harmonic transition-state theory on r²SCAN+rVV10//rev-vdW-DF2 predicts that CH₃CH₂OH(ad) → CH₂CH₂OH(ad) + H(ad) on EtCp/Rh(111) (EtCp precoverage 1.9 × 10¹⁴ cm⁻²) (in-plane cell area 1.57 nm²) (remark: the same calculation in rev-vdW-DF2 missed its lab check on clean surfaces' barriers; the slab's lower magnetic state isn't used) has a log10(k1/s⁻¹), forward step, T = 200 °C of 5.9, a log10(k1/s⁻¹), forward step, T = 300 °C of 6.9, a log10(k1/s⁻¹), forward step, T = 400 °C of 7.6 and a log10 of the reverse reaction rate per site in s⁻¹ at unit coverages and 300 °C of 6.1.